Computed values

Crystal & Space group & Case & Method & Remark & Result \\
\hline
IrAgBi$_2$O$_8$ & P2/m & Te$_{\mathrm{Bi}}$, 1 in 4 & OFR2 & - & N(E) within ~0.4 eV of E$_F$ 0.430 states/eV per atom \\
RhZn$_7$ & Fm$\bar{3}$m & - & r²SCAN+SOC & - & N(E) within ~0.4 eV of E$_F$ 0.325 states/eV per atom \\
CrRh$_3$ & Pm$\bar{3}$m & Pt$_{\mathrm{Rh}}$, 16.7% Pt & AM05 & - & N(E) within ~0.4 eV of E$_F$ 0.991 states/eV per atom; spin polarization P close to the Fermi level 39.17 %; cell spin magnetic moment 2.799 μ_B; maximum local spin moment 1.859 μ_B \\
LaZrN$_2$ & R$\bar{3}$m & C$_{\mathrm{i}}$[0], 28-atom cell & r²SCAN+SOC & - & N(E) within ~0.4 eV of E$_F$ 0.240 states/eV per atom \\
MgCu$_2$In & P6$_3$/mmc & Ag$_{\mathrm{Cu}}$, 1 in 12 & HSE & - & N(E) within ~0.4 eV of E$_F$ 0.252 states/eV per atom \\
ScZrSnC & P$\bar{6}$m2 & - & revTPSS & - & N(E) within ~0.4 eV of E$_F$ 0.356 states/eV per atom \\
VFeIrPt & Pmmm & Ru$_{\mathrm{Fe}}$, 1 in 8 & r²SCAN & doubtful & N(E) within ~0.4 eV of E$_F$ 0.585 states/eV per atom; spin polarization P close to the Fermi level -52.32 %; cell spin magnetic moment 13.18 μ_B; maximum local spin moment 3.166 μ_B \\
FeIrO4 & I41md & - & r²SCAN & - & N(E) within ~0.4 eV of E$_F$ 0.403 states/eV per atom; spin polarization P close to the Fermi level 28.84 %; maximum local spin moment 3.703 μ_B \\
Ti$_2$V$_3$Mo$_2$ & C2/m & - & GGA-PBEsol & - & N(E) within ~0.4 eV of E$_F$ 1.380 states/eV per atom \\
RhCoZnAl & F$\bar{4}$3m & - & HSE12 & - & N(E) within ~0.4 eV of E$_F$ 0.241 states/eV per atom \\
Zr$_4$InN$_3$ & P6$_3$/mmc & P$_{\mathrm{N}}$ (site 2 of 2), 1 in 18 & GGA-PBEsol & - & N(E) within ~0.4 eV of E$_F$ 0.290 states/eV per atom \\
TiF3 & Pm-3m & Mn substituting for Ti, 1 in 8 & r²SCAN & doubtful: the run may have ended in a false, metastable or unconverged electronic or spin state & N(E) within ~0.4 eV of E$_F$ 0.346 states/eV per atom; spin polarization P close to the Fermi level 99.95 % \\
Sc2Rh5ZnB2 & P4/mbm & neutral Rh-on-Zn antisite, 40-atom cell & r²SCAN & - & N(E) within ~0.4 eV of E$_F$ 0.447 states/eV per atom \\
BaCaPtAl & R3m & La$_{\mathrm{Ba}}$, 1 in 7 & HSE & - & N(E) within ~0.4 eV of E$_F$ 0.736 states/eV per atom \\
Ta$_2$Ru$_3$Pd$_3$ & Pmmm & Pt$_{\mathrm{Pd}}$ (next to 2 Pd, 6 Ru and 4 Ta), 1 in 12 & GGA-PBEsol & - & N(E) within ~0.4 eV of E$_F$ 0.710 states/eV per atom \\
CoPt9Ni2 & P4/mmm & - & r²SCAN & - & N(E) within ~0.4 eV of E$_F$ 1.072 states/eV per atom; spin polarization P close to the Fermi level -35.15 %; maximum local spin moment 2.298 μ_B \\
SrPd$_2$Ga$_5$ & Immm & - & rMS-RPBEl & - & N(E) within ~0.4 eV of E$_F$ 0.310 states/eV per atom \\
Co$_3$NiSiGe & Pmn2$_1$ & Ni$_{\mathrm{Co}}$[0] (next to 5 Co, 3 Ge, 3 Ni and 2 Si), 24-atom cell & mTASK & - & N(E) within ~0.4 eV of E$_F$ 0.524 states/eV per atom; spin polarization P close to the Fermi level -34.32 %; cell spin magnetic moment 11.39 μ_B; maximum local spin moment 1.338 μ_B \\
rhombohedral Sb & - & Fe$_{\mathrm{Sb}}$, 1 in 32 & HSE & - & N(E) within ~0.4 eV of E$_F$ 0.163 states/eV per atom \\
YCu$_6$Ge$_2$ & P4/mmm & H$_{\mathrm{i}}$[0], 36-atom cell & rMS-RPBEl & - & N(E) within ~0.4 eV of E$_F$ 0.296 states/eV per atom \\
Hf$_3$Ge$_2$ & P4/mbm & Bi$_{\mathrm{Hf}}$ (4-fold site), 1 in 18 & rev-vdW-DF2 & - & N(E) within ~0.4 eV of E$_F$ 0.580 states/eV per atom \\
TaW$_3$S$_4$Se$_4$ & Pmm2 & Sb$_{\mathrm{Se}}$ (next to 3 W), 1 in 8 & r²SCAN+D3(BJ) & - & N(E) within ~0.4 eV of E$_F$ 0.423 states/eV per atom \\
D03 Fe$_3$Ga & - & Bi$_{\mathrm{Ga}}$, 1 in 8 & r²SCAN & - & N(E) within ~0.4 eV of E$_F$ 0.754 states/eV per atom; spin polarization P close to the Fermi level -55.84 %; cell spin magnetic moment 61.07 μ_B; maximum local spin moment 2.747 μ_B \\
NiAg$_7$ & Fm$\bar{3}$m & - & vdW-DF3-opt2 & doubtful & N(E) within ~0.4 eV of E$_F$ 0.378 states/eV per atom \\
CuS$_2$ & R$\bar{3}$m & - & DFT-LDA & - & N(E) within ~0.4 eV of E$_F$ 0.392 states/eV per atom \\
Ca$_2$AgZn$_3$Sn$_4$ & P$\bar{4}$m2 & - & v2-sregTM & - & N(E) within ~0.4 eV of E$_F$ 0.247 states/eV per atom \\
MgNi4Zn & F-43m & In substituting for Zn, 1 in 4 & GGA-PBEsol & - & N(E) within ~0.4 eV of E$_F$ 0.976 states/eV per atom \\
Ru$_6$ZnSi$_5$ & C2/m & - & HSE & - & N(E) within ~0.4 eV of E$_F$ 0.177 states/eV per atom \\
Pd4Cu5 & Immm & neutral Pd vacancy, 27-atom cell & rev-vdW-DF2 & - & N(E) within ~0.4 eV of E$_F$ 0.575 states/eV per atom \\
Nb2Cr3Co & R-3m & - & GGA-PBEsol & - & N(E) within ~0.4 eV of E$_F$ 1.348 states/eV per atom \\
Zr$_4$Mo$_4$CN$_7$ & Pm & - & HSE & - & N(E) within ~0.4 eV of E$_F$ 0.301 states/eV per atom \\
Cu2Sb2S5 & - & Sn substituting for Sb in a sheet, 1 in 8 & DFT-LDA & doubtful: the cells may differ in a second way, such as a distortion that only some of them made, so their differences needn't come from the stated change & N(E) within ~0.4 eV of E$_F$ 0.519 states/eV per atom \\